Simulation summary

Pd₄Pt₄Si₃Ge [I4mm]
functional: PBEsol
E_f: -0.63 eV per atom

La3Cu7Pd2 [R-3m]
functional: PET-OMat-S (machine-learned potential)
E_f: -0.28 eV per atom

ReNb₂S₃Se₃ [P3m1]
functional: LDA
remark: doubtful: it includes the strain energy of another functional's geometry
E_f: -0.74 eV per atom

InBiSi₂O₇ [C2]
functional: HSE06
E_f: -2.28 eV per atom

MgCoAu₂B [P4/mmm]
functional: PET-OMat-S (machine-learned potential)
E_f: -0.04 eV per atom

Ba2SnBi2 [Immm]
functional: AM05
remark: doubtful: it includes the strain energy of another functional's geometry
E_f: -0.72 eV per atom

NaAgSe [Cmme]
functional: PBEsol
E_f: -0.51 eV per atom

MoWS4 [P-6m2]
functional: rev-vdW-DF2
E_f: -1.00 eV per atom

Cd₂AsCl [R3m]
functional: PBEsol
E_f: -0.34 eV per atom

CePt [R-3m]
functional: PET-OMat-S (machine-learned potential)
E_f: -0.40 eV per atom
observed: CePt (Cmcm): formation enthalpy = -207.6 kJ/mol, or -1.076 eV/atom (298 K, high temperature calorimetry)

NaInTiF₆ [P312]
functional: HSE06
remark: doubtful: it includes the strain energy of another functional's geometry
E_f: -3.07 eV per atom

AsSeF [P2₁]
functional: rMS-RPBEl
remark: doubtful: it includes the strain energy of another functional's geometry
E_f: -0.79 eV per atom

InB3N2P2 [Pm]
functional: PET-MAD-S 1.6 (machine-learned potential)
E_f: -0.27 eV per atom

Fe₃Co₄ [I4/mmm]
functional: MACE-MPA-0 (machine-learned potential)
E_f: -0.03 eV per atom

Ag2Au5 [R-3m]
functional: AM05
E_f: -0.03 eV per atom

LiAg₃C₄N₄S₄ [P1]
functional: r2SCAN
remark: doubtful: it includes the strain energy of another functional's geometry
E_f: 0.02 eV per atom

TaRh₄Al₅ [P4/mmm]
functional: PBEsol
E_f: -0.91 eV per atom

Mg₃GeO [Pm-3m]
functional: AM05
remark: doubtful: it includes the strain energy of another functional's geometry
E_f: -1.06 eV per atom

Co₃Ge₂ [R-3m]
functional: MACE-MPA-0 (machine-learned potential)
E_f: -0.17 eV per atom

HgAsP [I212121]
functional: PBEsol+D3
remark: doubtful: it includes the strain energy of another functional's geometry
E_f: 0.06 eV per atom

VNbS2Se2 [P-3m1]
functional: rev-vdW-DF2
E_f: -0.95 eV per atom

Pd₄CoIr₇ [C2]
functional: MACE-MPA-0 (machine-learned potential)
E_f: 0.11 eV per atom

ScAuGa [P-62m]
functional: LDA
remark: doubtful: it includes the strain energy of another functional's geometry
E_f: -0.80 eV per atom

Nb4Al2CN [P-31m]
functional: PET-OMat-S (machine-learned potential)
E_f: -0.62 eV per atom

Rh2Al2Si [P-3m1]
functional: mBEEF
E_f: -0.89 eV per atom

C₅H₃Cl₂N [Fmm2]
functional: r2SCAN+rVV10
E_f: -0.10 eV per atom

Ta2Au2C [R-3m]
functional: MS2
E_f: -0.35 eV per atom

SrNb₆O₁₆ [Amm2]
functional: HSE06
E_f: -2.81 eV per atom

Y₂Au₆Al [C2/m]
functional: LDA
remark: doubtful: it includes the strain energy of another functional's geometry
E_f: -0.70 eV per atom

Ba3Fe2SnO9 [P-3m1]
functional: LDA
remark: doubtful: it includes the strain energy of another functional's geometry
E_f: -2.33 eV per atom

RbNaZnO2 [C2/c]
functional: r2SCAN
E_f: -1.55 eV per atom

BaSn₃O₄ [P-62c]
functional: PBEsol
E_f: -1.80 eV per atom